Calculated properties

La₆Al₂CO (Fm3̄m, no. 225) by DFT-PBEsol -> bulk elastic modulus 67 GPa
RbCd4P2As (P4/mmm) by DFT-PBEsol -> bulk elastic modulus 31 GPa
TiMoN₂ (Pnnm, no. 58) by PET-MAD-S 1.6 (machine-learned potential) -> bulk elastic modulus 254 GPa
MoV₂C₂ (R3̄m, no. 166) by PET-OMAD-S (machine-learned potential) -> bulk elastic modulus 244 GPa
RbCdSbBr₂Cl₄ (C2, no. 5) by DFT-PBEsol -> bulk elastic modulus 13 GPa
ZrTi₂Se₆ (P3̄m1, no. 164) by HSE06+D3(BJ) -> bulk elastic modulus 44 GPa
TiTa₂Al₄ (I4/mmm, no. 139) by EAM (force field) -> bulk elastic modulus 108 GPa
Cr₃FeAl₄ (P4/mmm, no. 123) by DFT-r2SCAN (remark: not the ground state) -> bulk elastic modulus 129 GPa